Pb deposited on SiGe(110) was studied in r²SCAN with HSE06 band edges, where its barrier height ΦBn equals 0.853 eV and its barrier height ΦBp equals 0.181 eV.

Within r²SCAN+rVV10 with HSE06 band edges, cubic AuZn(110) deposited on tetragonal CdZnTe2(100) [zincblende (110)] (remark: this method failed a lab check: a barrier's change between two metals on one substrate) is found to have a barrier height ΦBn of 0.822 eV and a barrier height ΦBp of 0.708 eV.

hexagonal Hf(0001) deposited on trigonal La2O3(0001) was studied in r²SCAN+rVV10 with HSE06 band edges (remark: this method failed a lab check: a barrier's change between two metals on one substrate), where its barrier height ΦBn equals 1.01 eV and its barrier height ΦBp equals 4.26 eV.

Within r²SCAN+rVV10 with HSE06 band edges, hexagonal HfB2(10-11) deposited on tetragonal Cu2ZnSiTe4(103) (remark: this method failed a lab check: a barrier's change between two metals on one substrate) is found to have a barrier height ΦBn of 0.511 eV and a barrier height ΦBp of 0.367 eV.

Within r²SCAN+rVV10 with HSE06 band edges, Pm-3m NiAl(111) on Pnma TaVO5(010) (remark: this method failed a lab check: a barrier's change between two metals on one substrate) is found to have a barrier height ΦBn of 0.0292 eV and a barrier height ΦBp of 3.47 eV.

Within r²SCAN+rVV10 with HSE06 band edges, hexagonal MnSb(10-10) deposited on rhombohedral Ca2AsI(10-14) (remark: this method failed a lab check: a barrier's change between two metals on one substrate) is found to have a barrier height ΦBn of 1.14 eV and a barrier height ΦBp of 0.964 eV.

hexagonal Re(0001) deposited on tetragonal Ba2ZrO4(110) was studied in r²SCAN+rVV10 with HSE06 band edges (remark: this method failed a lab check: a barrier's change between two metals on one substrate), where its barrier height ΦBn equals 1.12 eV and its barrier height ΦBp equals 3.49 eV.

Within r²SCAN+rVV10 with HSE06 band edges, hexagonal LiPd(10-11) deposited on tetragonal BAsO4(100) (remark: this method failed a lab check: a barrier's change between two metals on one substrate) is found to have a barrier height ΦBn of 1.31 eV and a barrier height ΦBp of 5.44 eV.

Within r²SCAN+rVV10 with HSE06 band edges, orthorhombic Pt3Ge2(100) deposited on SiO2(100) (P41212) (remark: this method failed a lab check: a barrier's change between two metals on one substrate) is found to have a barrier height ΦBn of 3.99 eV and a barrier height ΦBp of 3.57 eV.

fcc Pt(111) deposited on rhombohedral MgCN2(01-12) was studied in r²SCAN+rVV10 with HSE06 band edges (remark: this method failed a lab check: a barrier's change between two metals on one substrate), where its barrier height ΦBn equals 3.35 eV and its barrier height ΦBp equals 1.67 eV.

In2O3(110) (bixbyite structure) with a Pb(111) overlayer was studied in r²SCAN+rVV10 with HSE06 band edges, where its barrier height ΦBn equals -0.232 eV.

Within r²SCAN+rVV10 with HSE06 band edges, a Ta(111) contact to 1L-WSi2N4 (remark: this method failed a lab check: a barrier's change between two contacts, against spectra) is found to have a barrier height ΦBn of 0.107 eV and a barrier height ΦBp of 2.59 eV.

NiSi on AlGaSb2(001) was studied in r²SCAN with HSE06 band edges (remark: this method failed a lab check: a barrier's change between two contacts on one III–V crystal; this method failed a lab check: a barrier's change between two nitrides or other such compounds on Si or Ge), where its barrier height ΦBn equals 0.495 eV and its barrier height ΦBp equals 0.352 eV.

I4/mmm TiAl3(001) on Pnma InSbS3(001), fit 2 was studied in r²SCAN+rVV10 with HSE06 band edges (remark: this method failed a lab check: a barrier's change between two metals on one substrate), where its barrier height ΦBn equals 0.172 eV and its barrier height ΦBp equals 1.98 eV.

1T'-MoTe2(001) deposited on orthorhombic Si2N2O(110) was studied in r²SCAN+rVV10 with HSE06 band edges (remark: this method failed a lab check: a barrier's change between two metals on one substrate), where its barrier height ΦBn equals 4.35 eV and its barrier height ΦBp equals 2.30 eV.

4H-SiC with an a-Si0.5Ti0.5O1.71N0.19 overlayer was studied in r²SCAN with hybrid band edges (remark: a learned potential made the glass; this method failed a lab check: barrier for electrons), where its CBO (Si0.5Ti0.5O1.71N0.19 − 4H-SiC) equals 0.677 eV.

Within r²SCAN+rVV10 with HSE06 band edges, an Ir(100) contact to 1L-PtS2 (remark: the sheet didn't stay whole; this method failed a lab check: a barrier's change between two contacts, against spectra) is found to have a barrier height ΦBn of 1.20 eV and a barrier height ΦBp of 1.45 eV.

fcc Al(110) deposited on orthorhombic Sc2Te3(001) was studied in r²SCAN+rVV10 with HSE06 band edges (remark: this method failed a lab check: a barrier's change between two metals on one substrate), where its barrier height ΦBn equals 0.168 eV and its barrier height ΦBp equals 0.161 eV.

Within r²SCAN+rVV10 with HSE06 band edges, bcc Ta(110) deposited on perovskite LaRhO3(001) (remark: this method failed a lab check: a barrier's change between two metals on one substrate) is found to have a barrier height ΦBn of 1.20 eV and a barrier height ΦBp of 0.945 eV.

Within r²SCAN+rVV10 with HSE06 band edges, cubic NdSe(100) deposited on zinc-blende ZnTe(100) (remark: this method failed a lab check: a barrier's change between two metals on one substrate; 4f levels left out) is found to have a barrier height ΦBn of 0.819 eV and a barrier height ΦBp of 1.22 eV.

Y2O3(110) (bixbyite structure) with a Cu(001) overlayer was studied in r²SCAN+rVV10 with HSE06 band edges, where its barrier height ΦBn equals 2.28 eV.

Within r²SCAN+rVV10 with HSE06 band edges, fcc Ag(111) deposited on trigonal PtS2(0001) (remark: this method failed a lab check: a barrier's change between two metals on one substrate) is found to have a barrier height ΦBn of 0.434 eV and a barrier height ΦBp of 0.766 eV.

fcc Ag(111) deposited on trigonal Ho2O2Se(0001) was studied in r²SCAN+rVV10 with HSE06 band edges (remark: this method failed a lab check: a barrier's change between two metals on one substrate; 4f levels left out), where its barrier height ΦBn equals 1.65 eV and its barrier height ΦBp equals 1.31 eV.

Fd-3m HfMo2(110) on P-62m NaO(10-10) was studied in r²SCAN+rVV10 with HSE06 band edges (remark: this method failed a lab check: a barrier's change between two metals on one substrate), where its barrier height ΦBn equals 2.05 eV and its barrier height ΦBp equals 1.93 eV.